Calculated properties

hydroxylated monoclinic HfO2(-111), with 2.3 terminal OH, 2.3 bridging OH and 2.3 H2O per nm², recoil ejection of Hf from the surface, kick along the outward normal to the Hf atom, which has 6 Hf-O bonds to the surface and lies 2.31 Å below the highest atom, 1.31 nm² cell at 0 K / DFT (r2SCAN) / mean length of its Hf-O bonds to the surface (before the kick) 2.10 Å / Bader charge of the kicked Hf (before the kick) 2.63 e / mean Bader charge of the O bonded to it (before the kick) -1.31 e